First-principles data

Calculations on an As_O center in β-Ga2O3 in C2/m (charge state -1, at the O site coordinated by 3 Ga at 1.84–1.94 Å) with r²SCAN (remark: such values missed their lab check, which had only other elements) yield an initial-state shift in Ga 2p core-electron binding energy (ΔCEBE) from its perfect-crystal value, for a single atom 2.2 Å from the defect center of -0.25 eV, a Ga 2p binding-energy shift from the defect-free crystal in the initial-state approximation (average of 2 atoms 2.3 Å from the defect center) of -0.34 eV, a Ga 2p binding-energy shift from the defect-free crystal in the initial-state approximation (average of 2 atoms 2.7 Å from the defect center) of -0.44 eV and an initial-state shift in Ga 2p core-electron binding energy (ΔCEBE) from its perfect-crystal value, for a single atom 3.2 Å from the defect center of -0.23 eV.